DFT results

otherwise H-covered Si(110), band of the Si-H stretch of SiH bonded to three Si (3 modes per cell) at the reacting site after the step SiH2Cl2(g) → SiHCl2* + H* (at two bonded surface atoms (bare Si and bare Si)), 1.3 nm² cell by r2SCAN+rVV10 (remark: the product may have lower forms) → mean length of the bonds involved in the stretch 1.492 Å, bond-projected interatomic force constant in Cartesian coordinates 16.0 eV/Å²